First-principles data

Calculations on amorphous B-C-N (31 at.% C and 8 at.% N, balance B, 1.539 g/cm3) with r2SCAN+rVV10 (remark: a learned potential made the glass) yield a c_v (harmonic, 100 K) of 0.239 J g⁻¹ K⁻¹, a c_v (harmonic, 150 K) of 0.451 J g⁻¹ K⁻¹, a c_v (harmonic, 200 K) of 0.671 J g⁻¹ K⁻¹, a c_v (harmonic, 250 K) of 0.877 J g⁻¹ K⁻¹, a c_v (harmonic, 300 K) of 1.06 J g⁻¹ K⁻¹ and a c_v (harmonic, 400 K) of 1.35 J g⁻¹ K⁻¹.

Calculations on amorphous SiYON (29.1 at.% Si, 11.3 at.% Y, 28.6 at.% O and 31 at.% N) with r2SCAN+rVV10 (remark: a learned potential made the glass; this method failed its lab check; its conductivities tend to be low) yield a k_AF (T = 300 K) of 0.895 W/mK and a thermal diffusivity κ/(ρc) at 300 K of 0.429 mm²/s.

With r2SCAN+rVV10, we obtain for amorphous zinc indium tin tungsten oxide (Zn0.41In0.28Sn0.24W0.07O1.52) (remark: a learned potential made the glass; this method failed its lab check; its conductivities tend to be low) a harmonic (Allen-Feldman) thermal conductivity at 100 K of 0.415 W/mK, a harmonic (Allen-Feldman) thermal conductivity at 150 K of 0.537 W/mK, a harmonic (Allen-Feldman) thermal conductivity at 200 K of 0.621 W/mK, a harmonic (Allen-Feldman) thermal conductivity at 250 K of 0.678 W/mK, a harmonic (Allen-Feldman) thermal conductivity at 400 K of 0.765 W/mK and a harmonic (Allen-Feldman) thermal conductivity at 500 K of 0.791 W/mK.

Calculations on amorphous W-Ti (49 at.% Ti, balance W) with r2SCAN meta-GGA (remark: a learned potential made the glass; some cells are partly ordered; not converged) yield a S(300 K) of 2.4 uV/K.

Calculations on amorphous SiMgON (32.1 at.% Si, 11.9 at.% Mg, 15.7 at.% O and 40.3 at.% N) with r2SCAN+rVV10 (remark: a learned potential made the glass) yield a material density of 2.927 g/cm3, an E-modulus of 180.321 GPa, an average cation coordination number of 4.148, an average bond distance of 1.839 Å and an E_form of -1.614 eV/atom.

With r2SCAN meta-GGA, we obtain for P on Zr's site in amorphous ZrO2 (mean over sites) (remark: the same calculation in HSE06 failed its lab check; a learned potential made the glass) a (+/0) donor level above the valence band of 3.68 eV, a (0/-) acceptor level above the valence band of 2.29 eV and a (+/-) transition level above the valence band of 2.98 eV.

With r2SCAN+rVV10, we obtain for amorphous Te-Ge-Se (28 at.% Ge and 12 at.% Se, balance Te) (remark: a learned potential made the glass) a high-frequency dielectric constant of 14.4 and a zero-frequency dielectric constant of 26.8.

Calculations on amorphous Ti-doped SiO2 (21 cation % Ti) with r2SCAN+rVV10 (remark: a learned potential made the glass; the cells have voids; this method failed its lab check; its conductivities tend to be low) yield a harmonic (Allen-Feldman) thermal conductivity at 600 K of 1.06 W/mK.